First-principles data

Na3Ge5SbO14 (P321, No. 150) was studied in r²SCAN, where its hole self-trapping energy equals 1.29 eV and its depth of the self-trapped hole's level equals 2.69 eV. Within r²SCAN, BiAsO4 (P21/m) is found to have a hole self-trapping energy of 0.35 eV and a depth of the self-trapped hole's level of 1.53 eV.